Formula, Functional, Remark, Eb [meV/Å²], Separation between the two sheets [angstrom], Interlayer dipole step [eV]
vertical PtTeS/WSe2 heterostructure of monolayers, r2SCAN+rVV10, "unreliable, as it has next to no gap", 16.91, 3.32, 0.296
vertical ZrS2/Mo0.75W0.25Te2 heterostructure of monolayers, r2SCAN+rVV10, "unreliable, as it has next to no gap", 15.81, 3.586, 0.235